Formula & System & Theory & Remark & Highest harmonic wavenumber of H [cm⁻¹] & q$_{Bader}$(H) [e] \\
\hline
O vacancy capturing one H in amorphous In-Si-O (In:Si = 5:1) & H bound to a pair of In atoms at distances of 1.97 and 2.01 Å, q = -1, no O closer to H than the one at 2.54 Å & DFT (r2SCAN) & a learned potential made the glass; this method's wavenumbers just missed their lab check & 1132 & -0.50 \\
interstitial hydrogen in amorphous indium gallium tin oxide (In:Ga:Sn = 4:1:1) & H bound to a pair of In atoms at distances of 1.85 and 1.99 Å, q = -1, no O closer to H than the one at 2.58 Å & DFT (r2SCAN) & a learned potential made the glass; this method's wavenumbers just missed their lab check & 1574 & -0.47 \\
H at an interstitial site in amorphous In-Sn oxide (In:Sn = 5:1 at. ratio) & H bound to a pair of In atoms at distances of 1.81 and 2.21 Å, q = -1, no O closer to H than the one at 2.69 Å & DFT (r2SCAN) & a learned potential made the glass; this method's wavenumbers just missed their lab check & 1498 & -0.45 \\
interstitial H in amorphous In-Ga-Mg oxide (In:Ga:Mg = 1:1:1) & charge -1, with H bonded to In at 1.82 Å, In at 2.07 Å, and 2.56 Å from the nearest O & DFT (r2SCAN) & a learned potential made the glass; this method's wavenumbers just missed their lab check & 1562 & -0.46 \\